When AgHg2InSe2S2 (space group Fmm2) is calculated with DFT (PBEsol), the heat of formation is -0.29 eV per atom.
When a neutral Cu vacancy in CaScCu2Ga2 (space group P-3m1) (36-atom cell, from the pure elements) is calculated with r2SCAN meta-GGA, the E<sub>f</sub> is 1.37 eV.
When a slab model of the (100) surface of Mo<sub>4</sub>W<sub>4</sub>Nb<sub>3</sub> (about 14 Å thick (on the ordered crystal's own axes), with Co for the outermost W) is calculated with r2SCAN meta-GGA, the electronic density of states near the Fermi level (within about 0.2 eV) is 0.695 states/eV per atom, the spin polarization P close to the Fermi level is -7.44 % and the maximum spin magnetic moment on a single atom is 1.951 μB.
We ran DFT (PBEsol) on a hafnium-for-yttrium substitution (14-fold site) in Pt<sub>3</sub>RuY<sub>4</sub> (space group #123) (1 in 16) and found that its electronic density of states near the Fermi level (within about 0.4 eV) is 0.470 states/eV per atom.
When the (010) facet of HgBeS<sub>2</sub> (space group #31) (15.3 Å film) is calculated with DFT (PBEsol), the VBM depth below vacuum is 5.46 eV.
We ran DFT (PBEsol) on the (100) facet of ZnNi<sub>2</sub>Mn (space group #139) (7.5 Å film) and found that its electronic density of states near the Fermi level (within about 0.2 eV) is 0.538 states/eV per atom, its spin polarization P close to the Fermi level is -19.82 % and its maximum spin magnetic moment on a single atom is 3.767 μB.
When In<sub>2</sub>CuPSe<sub>2</sub> (space group #119) is calculated with SevenNet-0 (machine-learned potential), the lowest optical phonon frequency at Γ (imaginary shown as negative) is 48.63 cm^-1.
When Hg substituting for Zn in Fr2ZnSe2 (space group Ibam) (1 in 6) is calculated with PET-MAD-S 1.6 (machine-learned potential), the ΔE<sub>sub</sub> is 1.12 eV.
We ran r2SCAN meta-GGA on a silver-for-copper substitution in Cu<sub>2</sub>CaSi (space group #194) (1 in 16) and found that its ΔE<sub>sub</sub> is 0.56 eV.
We ran SevenNet-l3i5 (machine-learned potential) on Ni<sub>6</sub>RhZr<sub>2</sub> (space group #12) (remark: without LO-TO splitting) and found that its highest Γ-point phonon frequency is 351 cm^-1.
When a phosphorus-for-silicon substitution (site 7 of 7) in carborundum (space group #8) (14.3% P) is calculated with TM, the electronic density of states near the Fermi level (within about 0.4 eV) is 0.086 states/eV per atom.
We ran PET-MAD-S 1.6 (machine-learned potential) on ZnMg<sub>2</sub>Te<sub>3</sub> (space group #9) and found that its volume is 31.9 Å^3/atom.